DFT results

formula; system; functional; remark; result
B/P co-doped amorphous silica (3 B and 2 P per 14 Si, Si₂₈B₆P₄O₇₅ supercell); one H2 molecule; r²SCAN on r²SCAN+rVV10 geometries; "not checked against measurements; the glass is a bond-switching model; in some cells one of the path's saddles is unconfirmed, so the barrier may be too low"; "energy barrier for permeation from the gas phase to the highest saddle point on the most favourable path through the glass, median across 5 simulation cells 0.33 eV; median E_a for diffusion (highest transition state on the easiest route through the glass vs. the most stable site, n = 5 cells) 0.36 eV"
nitrogen vacancy near the interface of silicon (001) with Si₂N₂O; 1.4 Å into the amorphous Si2N2O from interface 1, total charge +2, reaction: H in the N vacancy → the vacancy + H on a nearby anion; HSE06 + transition-state theory with a kT/h prefactor; "one path at one site in one model; the products have a lower arrangement; not checked against measurements"; "log10 of the ZPE-corrected reverse rate constant in s⁻¹ at 125 °C 5.9; log10 of the ZPE-corrected reverse rate constant in s⁻¹ at 400 °C 9.0"